{"compound": "fluorite-type PrH2", "method": "r2SCAN", "L*": 58, "a*": -4, "yellowness (b*)": -7, "chroma C*": 7}
{"compound": "Y3Ni4Ge2Si2", "space_group": "#71", "method": "r2SCAN", "L*": 73, "a*": 2, "yellowness (b*)": -1, "chroma C*": 2}
{"compound": "Au8In3Ga2", "space_group": "C2/m", "method": "r2SCAN", "L*": 90, "a*": -1, "yellowness (b*)": 3, "chroma C*": 3}
{"compound": "La4ScMg3", "space_group": "P4/mmm", "method": "r2SCAN", "L*": 81, "a*": 2, "yellowness (b*)": 2, "chroma C*": 3}
{"compound": "Ba2BiSb", "space_group": "#38", "method": "r2SCAN+rVV10", "L*": 69, "a*": -1, "yellowness (b*)": -3, "chroma C*": 3}
{"compound": "Zr8Al", "space_group": "#139", "method": "r2SCAN", "L*": 80, "a*": 2, "yellowness (b*)": 4, "chroma C*": 4}
{"compound": "La2Pt3", "space_group": "#64", "method": "r2SCAN", "L*": 74, "a*": 0.00, "yellowness (b*)": -1, "chroma C*": 1}
{"compound": "Sr2MgPt4Ga3", "space_group": "#115", "method": "r2SCAN", "L*": 82, "a*": -2, "yellowness (b*)": 9, "chroma C*": 9}